1. K2CaMgAs2 in P-4m2, No. 115: vdW-DF-cx E_form -0.86 eV/atom
2. RbTlCuAuI4 in C2, No. 5: r2SCAN E_form -0.79 eV/atom
3. MoRu2Ag in P4/mmm: RPA@r²SCAN (remark: doubtful: it includes the strain energy of another functional's geometry) E_form 0.36 eV/atom
4. K2CdSnS3Se in Cm: PBEsol E_form -0.81 eV/atom
5. CaRh3SnGe in P-6m2: LDA (remark: doubtful: it includes the strain energy of another functional's geometry) E_form -0.62 eV/atom
6. Li6S2Se in I4/mmm: r2SCAN E_form -1.51 eV/atom
7. TaSc2Ru3 in P4/mmm: LDA E_form -0.60 eV/atom
8. BeZn3S3Se in R3m, No. 160: r2SCAN E_form -0.98 eV/atom
9. ordered Sr0.5Ca0.5Si2 in P-3m1, No. 164: r2SCAN E_form -0.41 eV/atom
10. RbCaSbCl6 in P312, No. 149: PET-OMAD-S+D3(BJ) (machine-learned potential) (remark: doubtful: it relaxed to a cell whose proportions differ from the given one's by over 8%) E_form -1.76 eV/atom
11. Nb2Ru in P-3m1, No. 164: r2SCAN E_form -0.28 eV/atom
12. C2GeSi2 in R-3m, No. 166: TM (remark: doubtful: it includes the strain energy of another functional's geometry) E_form 0.83 eV/atom